{"formula": "(010)-oriented Zr8Re surface", "sg": "C2/m", "xc": "r²SCAN", "workfunction [eV]": 3.96}
{"formula": "BaRu2Si2", "sg": "Fddd", "case": "(101) surface", "xc": "r²SCAN", "workfunction [eV]": 3.63}
{"formula": "Pd3Se4", "sg": "C2/m", "case": "(101) surface", "xc": "LDA", "workfunction [eV]": 5.35}
{"formula": "ScGeO", "sg": "P4/nmm", "case": "(100) surface", "xc": "PBEsol", "workfunction [eV]": 3.79}
{"formula": "(0001)-oriented LiSiC surface", "sg": "P-3m1", "xc": "r²SCAN", "workfunction [eV]": 2.80}
{"formula": "(01-12)-oriented zeta′-Au5Sn surface", "xc": "r²SCAN", "workfunction [eV]": 4.89}
{"formula": "(203)-oriented RuPt5 surface", "sg": "P4/mmm", "xc": "r²SCAN", "workfunction [eV]": 5.25}
{"formula": "(101)-oriented Zr2Mo2C3 surface", "sg": "C2/m", "xc": "r²SCAN", "workfunction [eV]": 3.71}